{"compound": "monoclinic CdZn₂Se₃", "space_group": "Cc, #9", "system": "calculated at 300 K", "method": "r²SCAN+rVV10", "third-order force as a percentage of the second-order force for classical thermal displacements": 21, "percentage contribution of four-phonon processes to the scattering of heat-carrying phonons": 15, "wave-like tunneling share of κL in percent": 3}